Calculated properties

crystal	space group	system	functional	remark	result
tetragonal CaIn<sub>2</sub>O<sub>4</sub>	I4<sub>1</sub>/amd, #141	silver-on-calcium substitution, 1 in 4	PBE	-	M<sub>tot</sub> per cell 1 Bohr magnetons; largest local magnetic moment (spin contribution) 0.327 Bohr magnetons
Ga4AlP5	Cm	neutral P interstitial, 30-atom cell	LDA	doubtful	M<sub>tot</sub> per cell 0.158 Bohr magnetons; largest local magnetic moment (spin contribution) 0.051 Bohr magnetons
defect chalcopyrite CdAl<sub>2</sub>Te<sub>4</sub>	-	zinc-on-aluminum substitution (site 2 of 2), 1 in 10	HSE06	doubtful	M<sub>tot</sub> per cell 1 Bohr magnetons
trigonal In<sub>3</sub>As<sub>2</sub>Sb	P3m1, #156	neutral antimony vacancy, 24-atom cell	LDA	doubtful	M<sub>tot</sub> per cell 0.030 Bohr magnetons; largest local magnetic moment (spin contribution) 0.002 Bohr magnetons
monoclinic SnGeSi<sub>10</sub>	Cm, #8	neutral silicon vacancy (site 2 of 6), 36-atom cell	PBE0	-	M<sub>tot</sub> per cell 0.000 Bohr magnetons; largest local magnetic moment (spin contribution) 0.000 Bohr magnetons
CdMnTi2O6	Pc	neutral O vacancy (site 3 of 6), 40-atom cell	PBEsol	not the ground state	M<sub>tot</sub> per cell 20 Bohr magnetons; largest local magnetic moment (spin contribution) 3.928 Bohr magnetons
InAl2As3	P3m1	Si substituting for Al (site 2 of 2), 1 in 8	PBE+D4	doubtful: the moment doesn't fit the electron count, so bands are partly filled on this k-mesh	M<sub>tot</sub> per cell 0.571 Bohr magnetons; largest local magnetic moment (spin contribution) 0.169 Bohr magnetons
β-Ga<sub>2</sub>O<sub>3</sub>	-	neutral gallium vacancy (6-fold site), 30-atom cell	r2SCAN+rVV10	-	M<sub>tot</sub> per cell 3 Bohr magnetons; largest local magnetic moment (spin contribution) 0.684 Bohr magnetons
trigonal In<sub>3</sub>PAs<sub>2</sub>	P3m1, #156	silicon-on-phosphorus substitution, 1 in 4	PBEsol	doubtful	M<sub>tot</sub> per cell 0.222 Bohr magnetons; largest local magnetic moment (spin contribution) 0.022 Bohr magnetons
Mg3Zn2O5	R-3m	neutral Mg vacancy (site 2 of 2), 40-atom cell	PBE	doubtful: the moment doesn't fit the electron count, so bands are partly filled on this k-mesh	M<sub>tot</sub> per cell 1.698 Bohr magnetons; largest local magnetic moment (spin contribution) 0.144 Bohr magnetons
antifluorite K<sub>2</sub>O	Fm-3m, #225	neutral copper interstitial, 48-atom cell	PBE+D4+U	-	M<sub>tot</sub> per cell 1 Bohr magnetons; largest local magnetic moment (spin contribution) 0.247 Bohr magnetons
monoclinic HfTi<sub>3</sub>O<sub>8</sub>	Cm, #8	niobium-on-titanium substitution (site 1 of 3), 16.7% Nb	RPBE	doubtful	M<sub>tot</sub> per cell 0.355 Bohr magnetons; largest local magnetic moment (spin contribution) 0.069 Bohr magnetons
wurtzite BP	P63mc	neutral B vacancy, 36-atom cell	PBE	doubtful: the moment doesn't fit the electron count, so bands are partly filled on this k-mesh	M<sub>tot</sub> per cell 0.701 Bohr magnetons; largest local magnetic moment (spin contribution) 0.130 Bohr magnetons
monoclinic Ga<sub>2</sub>Al<sub>3</sub>P<sub>5</sub>	Cm, #8	neutral gallium vacancy (site 1 of 2), 30-atom cell	r2SCAN+D3(BJ)	-	M<sub>tot</sub> per cell 3 Bohr magnetons; largest local magnetic moment (spin contribution) 0.252 Bohr magnetons
hexagonal InTe	P6<sub>3</sub>/mmc, #194	zinc-on-indium substitution, 1 in 16	LDA	doubtful	M<sub>tot</sub> per cell 0.267 Bohr magnetons; largest local magnetic moment (spin contribution) 0.020 Bohr magnetons
novgorodovaite (CaCH<sub>2</sub>O<sub>3</sub>Cl)	-	lanthanum-on-calcium substitution, 1 in 4	vdW-DF-cx	-	M<sub>tot</sub> per cell 1 Bohr magnetons; largest local magnetic moment (spin contribution) 0.212 Bohr magnetons
tetragonal Cu<sub>2</sub>GaAlS<sub>4</sub>	I-4, #82	neutral copper vacancy (site 1 of 2), under +2.25% of biaxial strain in the (001) plane, 32-atom cell	PBE+D3(BJ)	doubtful	M<sub>tot</sub> per cell 0.924 Bohr magnetons
cubic NiCu<sub>2</sub>	Fm-3m, #225	manganese-on-nickel substitution, 1 in 8	vdW-DF-cx	doubtful: the moment doesn't fit the electron count, so bands are partly filled on this k-mesh	M<sub>tot</sub> per cell 3.82 Bohr magnetons; largest local magnetic moment (spin contribution) 3.679 Bohr magnetons
monoclinic Ge<sub>3</sub>Si<sub>3</sub>N<sub>8</sub>	C2, #5	gallium-on-silicon substitution (site 2 of 2), 1 in 6	LDA	-	M<sub>tot</sub> per cell 0.974 Bohr magnetons; largest local magnetic moment (spin contribution) 0.070 Bohr magnetons
hexagonal MoSSe	P-6m2, #187	neutral sulfur antisite on the molybdenum site (next to 6 Se), 24-atom cell	LDA	doubtful	M<sub>tot</sub> per cell 0.376 Bohr magnetons; largest local magnetic moment (spin contribution) 0.061 Bohr magnetons
monoclinic InS	C2/m, #12	neutral sulfur antisite on the indium site, under +1% of biaxial strain in the (001) plane, 36-atom cell	r2SCAN+rVV10	-	M<sub>tot</sub> per cell 0.980 Bohr magnetons; largest local magnetic moment (spin contribution) 0.197 Bohr magnetons
trigonal InGa<sub>3</sub>Te<sub>2</sub>S<sub>2</sub>	P3m1, #156	neutral gallium vacancy (site 2 of 3), 32-atom cell	LDA	doubtful	M<sub>tot</sub> per cell 0.000 Bohr magnetons; largest local magnetic moment (spin contribution) 0.000 Bohr magnetons
trigonal GaAlN<sub>2</sub>	P3m1, #156	carbon-on-nitrogen substitution (next to 3 Al and 1 Ga), 1 in 18	PBE	-	M<sub>tot</sub> per cell 1 Bohr magnetons; largest local magnetic moment (spin contribution) 0.147 Bohr magnetons
trigonal Mg<sub>4</sub>GeSiO<sub>8</sub>	P3m1, #156	neutral magnesium vacancy (site 1 of 2), 28-atom cell	r2SCAN+D3(BJ)	-	M<sub>tot</sub> per cell 2 Bohr magnetons; largest local magnetic moment (spin contribution) 0.357 Bohr magnetons